First-principles data

We ran DFT (LDA) on S_Br (next to 3 Mo) in WMoAs2Br2 (P3m1) (substituted fraction x = 1/8) and found that its computed largest energy gap near the Fermi level is 0.320 eV and its computed occupied-unoccupied gap is 0.000 eV.

We ran DFT-HSE06 on a (001)-oriented film of Pb2RuBiO6 (thickness ≈ 8 Å, indices referred to the ordered cell, Ba substituted for the outermost Pb) and found that its E_vac − E_CBM is 1.60 eV.